Task: estimate the hybrid DFT (HSE06) result for N on O's site next to Na on Mg's site in MgO (space group Fm-3m) (charge 0, spin 1, about C2v symmetry, nucleus: N with 5 Mg at 2.19 to 2.22 Å and 1 Na at 2.24 Å, part of the defect and with the most spin).
Answer: smallest-magnitude principal value of the ¹⁴N hyperfine tensor 27.4 MHz, principal component of A(¹⁴N) with the second-largest magnitude -29.5 MHz, largest-magnitude principal component of the nitrogen-14 hyperfine interaction 30.5 MHz and core contribution to A_iso(¹⁴N) -38.5 MHz

Task: estimate the hybrid DFT (HSE06) result for a magnesium atom occupying an aluminum lattice site adjacent to a zirconium atom occupying an aluminum lattice site in w-AlN (charge +1, spin 1/2, about Cs symmetry, nucleus: N with 3 Al at 1.91 Å and 1 Mg at 2.18 Å, with the most spin).
Answer: smallest-magnitude principal value of the ¹⁴N hyperfine tensor -13.9 MHz, principal component of A(¹⁴N) with the second-largest magnitude -13.9 MHz, largest-magnitude principal component of the nitrogen-14 hyperfine interaction 79.2 MHz and core contribution to A_iso(¹⁴N) -30.8 MHz

Task: estimate the hybrid DFT (HSE06) result for a nitrogen substitutional adjacent to an oxygen substitutional in diamond (C) (charge 0, spin 1/2, about Cs symmetry, nucleus: N with 3 C at 1.44 to 1.46 Å, part of the defect, 2.98 Å from the atom with the most spin).
Answer: smallest-magnitude principal value of the ¹⁴N hyperfine tensor 2.76 MHz, principal component of A(¹⁴N) with the second-largest magnitude 2.79 MHz, largest-magnitude principal component of the nitrogen-14 hyperfine interaction 4.08 MHz and core contribution to A_iso(¹⁴N) -0.19 MHz

Q: What does hybrid DFT (HSE06) give for an aluminum atom occupying a gallium lattice site adjacent to a fluorine interstitial defect in wurtzite GaN (charge 0, spin 1/2, about Cs symmetry, nucleus: N with 4 Ga at 1.92 to 1.96 Å, 2.79 Å from the atom with the most spin, mean of 2 alike) (remark: this charge is never the stable one)?
A: The smallest-magnitude principal value of the ¹⁴N hyperfine tensor is 1.00 MHz, the principal component of A(¹⁴N) with the second-largest magnitude is 1.11 MHz, the largest-magnitude principal component of the nitrogen-14 hyperfine interaction is 4.59 MHz and the core contribution to A_iso(¹⁴N) is -0.90 MHz.

Q: What does hybrid DFT (HSE06) give for N on B's site next to interstitial H in h-BN (space group P63/mmc) (at the measured lattice, charge -2, spin 1/2, about C1 symmetry, nucleus: N with 1 N at 1.35 Å and 2 B at 1.44 to 1.51 Å, 1.35 Å from the atom with the most spin)?
A: The smallest-magnitude principal value of the ¹⁴N hyperfine tensor is 23.2 MHz, the principal component of A(¹⁴N) with the second-largest magnitude is 23.6 MHz, the largest-magnitude principal component of the nitrogen-14 hyperfine interaction is 85.5 MHz and the core contribution to A_iso(¹⁴N) is -19.6 MHz.

Q: What does hybrid DFT (HSE06) give for a nitrogen atom occupying an oxygen lattice site adjacent to a vacancy on the oxygen sublattice in zircon-type ZrSiO4 (charge +2, spin 1/2, about Cs symmetry, nucleus: N with 1 Si at 1.77 Å and 2 Zr at 2.23 to 2.28 Å, part of the defect and with the most spin)?
A: The smallest-magnitude principal value of the ¹⁴N hyperfine tensor is -13.0 MHz, the principal component of A(¹⁴N) with the second-largest magnitude is -14.5 MHz, the largest-magnitude principal component of the nitrogen-14 hyperfine interaction is 104 MHz and the core contribution to A_iso(¹⁴N) is -39.7 MHz.

Q: What does hybrid DFT (HSE06) give for a lithium atom occupying a gallium lattice site adjacent to a nitrogen atom occupying an oxygen lattice site in β-Ga2O3 (space group C2/m) (charge +1, spin 1, on the Ga site with 4 O at a mean 1.84 Å and the O site with 3 Ga at a mean 1.91 Å, about C1 symmetry, nucleus: N with 1 O at 1.27 Å, 1 Ga at 2.20 Å and 1 Li at 2.36 Å, part of the defect and with the most spin)?
A: The smallest-magnitude principal value of the ¹⁴N hyperfine tensor is -9.91 MHz, the principal component of A(¹⁴N) with the second-largest magnitude is 46.3 MHz, the largest-magnitude principal component of the nitrogen-14 hyperfine interaction is 53.9 MHz and the core contribution to A_iso(¹⁴N) is -38.0 MHz.